Calculated properties

* CdHOBr in P6₃mc, +3% biaxial strain in the (0001) plane: PBEsol volume 16.3 Å³ per atom
* CaRhNiSi2 in I-4m2, +2.4% uniaxial strain along [110]: r2SCAN lattice constant a 4.025 Å, lattice constant c 9.882 Å, density 5.352 g/cm³, mean distance to the nearest neighbour 2.496 Å, shortest distance from Ni to its first shell of neighbours 2.353 Å, longest distance from Ni to its first shell of neighbours 2.353 Å
* ZrPtGe in P6₃mc: SCAN (remark: doubtful: it includes the strain energy of another functional's geometry) formation energy -1.24 eV per atom
* V₂MoAu in P4/mmm: HSEsol calculated band gap 0.00 eV
* Mg₅Zn₂O₇ in I4/mmm, at 2.5 GPa: r2SCAN change in volume -1.363 %
* ScCu4Cd in F-43m, -2.4% biaxial strain in the (110) plane: r2SCAN+SOC density of states within about 0.2 eV of the Fermi level 0.477 states/eV per atom, energy relative to the unstrained cell 12.76 meV/atom, mean in-plane stress, positive in tension -6.194 GPa
* CaHOF in R3m, +1.6% biaxial strain in the (0001) plane: PBEsol energy relative to the unstrained cell 2.686 meV/atom, mean in-plane stress, positive in tension 1.978 GPa
* Lu₃As₂S in P3̄m1: LDA density of states within about 0.2 eV of the Fermi level 0.230 states/eV per atom
* LaInAl3 in I4mm: PBEsol+D3(BJ) volume 21.3 Å³ per atom
* GaBAs₂ in P3m1, -1.2% biaxial strain in the (0001) plane: r2SCAN energy relative to the unstrained cell 3.766 meV/atom, mean in-plane stress, positive in tension -2.849 GPa
* YNaO2 in C2/m: B1WC calculated band gap 5.81 eV
* Li₅Se in P6̄2m: WC (remark: doubtful: it includes the strain energy of another functional's geometry) formation energy -0.46 eV per atom